DFT results

vapor-phase conversion of MoBr4 and AlI3 into MoBr3I and AlBrI2 by exchange of ligands by ωB97X-D3(BJ) → Mo-Br distance (reacting bond in the first reactant) 2.36 Å, Mo-Br Mayer bond order (reacting bond in the first reactant) 1.17, Hirshfeld charge on the Mo in the first reactant 0.49 e, Al-I distance (reacting bond in the second reactant) 2.43 Å, Al-I Mayer bond order (reacting bond in the second reactant) 1.29, Hirshfeld charge on the Al in the second reactant 0.35 e